Calculated properties

According to PET-OMAD-S+D3(BJ) (machine-learned potential), AsPO2F6 (space group P-1) (at 4 GPa) has a lowest optical-branch frequency at the BZ center (negative for an imaginary mode) of 55.51 cm⁻¹.

According to DFT-PBEsol, CaPbSe2 (space group P4/mmm) (on the lattice of SrPbSe2) has a lowest optical-branch frequency at the BZ center (negative for an imaginary mode) of 42.06 cm⁻¹.

According to HISS, Sb2V (space group I4/mcm) (cell parameters taken from FeSb2) has a lowest optical-branch frequency at the BZ center (negative for an imaginary mode) of 89.27 cm⁻¹.

At the DFT-PBEsol level, AlGaIn2P4 (space group P3m1) shows a lowest optical-branch frequency at the BZ center (negative for an imaginary mode) of 46.07 cm⁻¹.

According to SevenNet-l3i5 (machine-learned potential), AgPdSi2Sr (space group I-4m2) has a lowest optical-branch frequency at the BZ center (negative for an imaginary mode) of 85.56 cm⁻¹.

At the PET-OMat-S+D3(BJ) (machine-learned potential) level, Hg5S2Se2Te (space group R3m) shows a lowest optical-branch frequency at the BZ center (negative for an imaginary mode) of 12.94 cm⁻¹.

At the PET-OMAD-S (machine-learned potential) level, CrB-type BTa shows a lowest optical-branch frequency at the BZ center (negative for an imaginary mode) of 161.9 cm⁻¹.

At the hybrid DFT (HSE06) level, Ba2O4Ta (space group I4/mmm) (pressure: 4 GPa) shows a lowest optical-branch frequency at the BZ center (negative for an imaginary mode) of 92.42 cm⁻¹.

According to r²SCAN+D3(BJ)-ATM, AlGaSb2 (space group Pmm2) has a lowest optical-branch frequency at the BZ center (negative for an imaginary mode) of 47.20 cm⁻¹.

According to DFT (r2SCAN), Al4As3In2N3 (space group P3m1) has a lowest optical-branch frequency at the BZ center (negative for an imaginary mode) of 30.40 cm⁻¹.

According to DFT-PBEsol, Ga12Mn (space group Im-3) has a lowest optical-branch frequency at the BZ center (negative for an imaginary mode) of 82.92 cm⁻¹.

At the DFT-PBEsol level, AgGa2PTe2 (space group I-4m2) shows a lowest optical-branch frequency at the BZ center (negative for an imaginary mode) of 27.08 cm⁻¹.